1. tetragonal Cu2Te2O5Cl2 (P-4), fluorine-on-chlorine substitution, sublattice concentration 1/8: r2SCAN (remark: not the ground state) substitution energy -1.37 eV
2. KNa2VO4, (100) film, about 14 Å thick (on the ordered crystal's own axes), with S for the outermost O: HSE12 electron affinity 3.70 eV
3. triclinic PdSe6I2 (P-1), 2D sheet, 4-layer stack: HSE06+D3 computed band gap 1.75 eV
4. orthorhombic SrGa2Al (Pnma), (001) face, 11.4 Å thick film: HSE06 (remark: doubtful: it includes the strain energy of another functional's geometry) surface energy 0.86 J/m²
5. tetragonal ordered Sn0.5Ge2.5N4 (I-4), neutral tin antisite on the germanium site (site 2 of 2), pure-element reservoirs, 28-atom supercell: PBEsol+D3(BJ) (remark: doubtful: it includes the strain energy of another functional's geometry) defect formation energy 0.42 eV
6. monoclinic La6P5S (C2/m): r2SCAN volume 27.5 Å³ per atom
7. orthorhombic LaPtNi4 (Cmmm): PBEsol net moment 0.11 μB per atom
8. Gd2O3 (gadolinia), (11-20) thin film, around 7 angstroms thick, outermost gadolinium swapped out for scandium: HSE06 largest spin moment on one atom 6.843 μB
9. orthorhombic Ba6Au3As2P (Immm): r2SCAN (remark: doubtful) mean electron mass 0.17 electron masses
10. orthorhombic LaRhGe2 (Cmcm), (001) face, 8.7 Å thick film: vdW-DF2 computed band gap 0.00 eV
11. tetragonal Ir3Si (I4/mcm), gallium-on-iridium substitution (13-fold site), sublattice concentration 1/24: vdW-DF-cx density of states within about 0.4 eV of the Fermi level 0.559 states/eV per atom
12. CuAl5, (110) thin film, thickness ≈ 9 Å, indexed as {111} in the underlying cubic cell, Mg substituted for the outermost Al: PBEsol computed band gap 0.00 eV
13. tetragonal La4BiTe7 (P-4m2), neutral tellurium vacancy (site 5 of 5), pure-element reservoirs, 24-atom supercell: r2SCAN defect formation energy 3.75 eV
14. tetragonal CaPt7Sb2P2 (I4/mmm), neutral phosphorus vacancy, pure-element reservoirs, 24-atom supercell: PBEsol defect formation energy 3.31 eV
15. orthorhombic Ba3SnS4 (Pmm2), neutral sulfur vacancy (next to 6 Ba), periodic cell with 32 atoms: r²SCAN+D3(BJ)-ATM (remark: doubtful: the moment doesn't fit the electron count, so bands are partly filled on this k-mesh) net spin moment of the cell 0.952 μB, largest spin moment on one atom 0.025 μB
16. arsenopyrite-type FeAsSe, (001) face, 10.8 Å thick film: PBEsol work function 4.95 eV
17. trigonal Zr6CO2 (P-31m): vdW-DF2 density of states within about 0.4 eV of the Fermi level 0.886 states/eV per atom
18. cubic spinel germanium(IV) nitride, tungsten-on-germanium substitution (6-fold site), sublattice concentration 1/24: PBEsol (remark: doubtful) substitution energy 1.35 eV
19. monoclinic Al5GaPAs2Sb3 (Cm): MACE-MPA-0 (machine-learned potential) longitudinal speed of sound in a polycrystal 5.014 km/s, transverse speed of sound in a polycrystal 2.709 km/s, elastic Debye temperature 304.5 K
20. tetragonal Sr5Au2O8 (I4/mmm): HSE06 (remark: doubtful: two programs disagree under PBEsol) density 7.034 g/cm³
21. hexagonal Nb4Co6GaGe (P-6m2): PET-OMat-S (machine-learned potential) volume 13.3 Å³ per atom
22. orthorhombic Cr5Al (Cmmm), (010) face, 12.1 Å thick film: PBEsol (remark: doubtful) density of states within about 0.2 eV of the Fermi level 0.739 states/eV per atom, spin polarisation near the Fermi level -3.38 %, largest spin moment on one atom 2.316 μB
23. monoclinic InAl5As6 (C2), neutral arsenic vacancy (next to 3 Al and 1 In), periodic cell with 48 atoms: M06-SX computed widest gap near the Fermi level 0.994 eV, computed gap between filled and empty levels 0.446 eV, net spin moment of the cell 1 μB, largest spin moment on one atom 0.090 μB
24. FeB-type HfSi (Pnma), neutral Si vacancy, 32-atom cell, Si-rich: r2SCAN defect formation energy 2.68 eV